DFT results

When tetragonal CaSr₂F₆ (space group I4/mmm) is calculated with r2SCAN, the elastic shear modulus is 37 GPa and the Young's modulus is 95 GPa.

When orthorhombic Mn₅SiC (space group Cmcm) is calculated with r2SCAN, the ΔH_f is -0.18 eV per atom.

When monoclinic Mo₂Zr₂C₃(101) (space group C2/m) is calculated with r2SCAN, the surface energy per unit area is 2.22 J m⁻².

When the (010) surface of La2Rh2Sn (space group C2/c) is calculated with r2SCAN, the workfunction is 3.32 eV.

When cubic Nb₃ZrN₄ (space group Pm-3m) is calculated with r2SCAN, the magnetic moment per atom is 0.00 μ_B/atom.

When monoclinic Nb₄Bi₅AgO₁₈(111) (space group Cm) is calculated with r2SCAN+rVV10, the surface energy per unit area is 1.02 J m⁻².

We ran r2SCAN on trigonal GaCoMn (space group P-3m1) and found that its D_calc is 7.99 g/cm3, its decomposition energy ΔE_d (compound minus competing phases) is 24 meV/atom, its E_coh per atom is 3.83 eV per atom and its density of states at the Fermi energy is 0.51 per eV per atom.

When NdNi2Cd20 (space group Fd-3m) is calculated with r2SCAN, the ΔH_f is -0.11 eV per atom.

When tetragonal Cd₉Ag₂Ca(110) (space group I4₁/amd) (another cut) is calculated with r2SCAN, the surface energy per unit area is 0.74 J m⁻².

We ran HSE06 with spin-orbit coupling on tetragonal AlInMgTe₄ (space group I-4) and found that its overall proportion of VBM spin polarization along one axis from HSE06 is 52 %, its conduction-band-edge spin splitting calculated with HSE06 is 0.000 meV, its linear spin-splitting coefficient at the conduction band minimum (HSE06) is 0.11 eV Å, its HSE06 Rashba fraction of the CBM spin texture is 0.00 %, its single-axis share of the spin texture at the conduction band minimum in HSE06 is 50 % and its overall uniaxial spin fraction at the conduction band minimum in HSE06 is 50 %.

We ran PBEsol on orthorhombic ZnV₃ (space group Cmmm) and found that its calculated energy gap is 0.00 eV.

We ran diffusion Monte Carlo on cohesion (with LDA's fixed nodes, against r2SCAN) on Zr3SiO8 (space group I-42m) and found that its ΔE_coh (DMC − DFT) is 0.08 eV per atom.